Simulation summary

At the r2SCAN level, hcp Ru (11-21)[1-100] symmetric tilt grain boundary containing F (one solute atom per 0.84 nm²) (remark: not checked against measurements; the host has moments that may be an artifact) shows an E_seg^FS (substitutional site in bulk Ru → as-cleaved surface site, negative = bound) of -5.53 eV.